Stillinger-Weber (force field) gives Cd2Hg2Se5Zn in Cm, no. 8 (using the Cd2Hg2ZnS5 cell parameters) a softest optical mode frequency at q = 0 (negative if unstable) of 53.83 1/cm. DFT (PBEsol) gives CrMo8W in P-1, no. 2 a softest optical mode frequency at q = 0 (negative if unstable) of 137.0 1/cm. DFT (r2SCAN) predicts that In2GaAlO6 in P-6m2 has a softest optical mode frequency at q = 0 (negative if unstable) of 91.31 1/cm, a mean phonon thermal conductivity κ_ph at a temperature of 300 K of 23.14 W m-1 K-1, an in-plane (⊥ c) lattice thermal conductivity at 300 K of 24.69 W m-1 K-1 and an average lattice thermal conductivity of the isotopically pure crystal at 300 K of 23.23 W m-1 K-1. DFT (r2SCAN) gives Cl3InK in R3, no. 146 (+1% (0001) biaxial strain) a softest optical mode frequency at q = 0 (negative if unstable) of 49.85 1/cm, a ⟨ε_∞⟩ of 3.109 and a mean long-wavelength refractive index of 1.763. DFT (r2SCAN) predicts that Sn2OFBr in Cmme (+1.8% shear strain between [010] and [001]) has a softest optical mode frequency at q = 0 (negative if unstable) of 47.09 1/cm, a ⟨ε_∞⟩ of 5.512 and a mean long-wavelength refractive index of 2.348. DFT (LDA) gives AlB2-type vanadium diboride (+1.5% axial strain in the [0001] direction) a softest optical mode frequency at q = 0 (negative if unstable) of 486.3 1/cm. DFT (PBEsol) predicts that Mg3O5Zn2 in I4/mmm, no. 139 has a softest optical mode frequency at q = 0 (negative if unstable) of 115.1 1/cm, a mean phonon thermal conductivity κ_ph at a temperature of 300 K of 13.01 W m-1 K-1, an in-plane (⊥ c) lattice thermal conductivity at 300 K of 14.26 W m-1 K-1 and an average lattice thermal conductivity of the isotopically pure crystal at 300 K of 13.29 W m-1 K-1. rVV10 gives Ga6SSe5 in P3m1, no. 156 (+2.4% axial strain in the [1-100] direction) a softest optical mode frequency at q = 0 (negative if unstable) of 15.85 1/cm. DFT (r2SCAN) gives CsCdBi in P4/nmm (+3.6% shear strain between [100] and [001]) a softest optical mode frequency at q = 0 (negative if unstable) of 15.25 1/cm. DFT (r2SCAN) gives calcium chromate(VI) (CaCrO4) in I4_1/amd, no. 141 a softest optical mode frequency at q = 0 (negative if unstable) of 54.90 1/cm, a mean phonon thermal conductivity κ_ph at a temperature of 300 K of 5.431 W m-1 K-1, an in-plane (⊥ c) lattice thermal conductivity at 300 K of 4.940 W m-1 K-1, a c-axis lattice thermal conductivity at 300 K of 6.412 W m-1 K-1 and an average lattice thermal conductivity of the isotopically pure crystal at 300 K of 5.449 W m-1 K-1. DFT (PBEsol) predicts that Al2GaN3 in P-3m1, no. 164 (at 4 GPa) has a softest optical mode frequency at q = 0 (negative if unstable) of 175.0 1/cm, a mean phonon thermal conductivity κ_ph at a temperature of 300 K of 23.07 W m-1 K-1, an in-plane (⊥ c) lattice thermal conductivity at 300 K of 24.61 W m-1 K-1, a c-axis lattice thermal conductivity at 300 K of 20.00 W m-1 K-1 and an average lattice thermal conductivity of the isotopically pure crystal at 300 K of 23.23 W m-1 K-1. DFT (r2SCAN) gives Mg4TaNbN6 in Cm (+2.4% biaxial strain in the (100) plane, other dimensions held) a softest optical mode frequency at q = 0 (negative if unstable) of 153.3 1/cm, a ⟨ε_∞⟩ of 5.055 and a mean long-wavelength refractive index of 2.248. DFT (r2SCAN) predicts that molybdenum diarsenide (MoAs2) in C2/m, no. 12 (under +6.75% shear between [001] and [010]) has a softest optical mode frequency at q = 0 (negative if unstable) of 120.0 1/cm. DFT (PBEsol) predicts that F3KLi2 in Immm, no. 71 (+1.6% (010) biaxial strain) has a softest optical mode frequency at q = 0 (negative if unstable) of 116.6 1/cm. PET-OMat-S (machine-learned potential) predicts that CrMoSi4C6 in P3m1 has a softest optical mode frequency at q = 0 (negative if unstable) of 82.69 1/cm. hybrid DFT (HSE06) predicts that Ag3Pt in Pm-3m, no. 221 (at 2 GPa) has a softest optical mode frequency at q = 0 (negative if unstable) of 114.8 1/cm.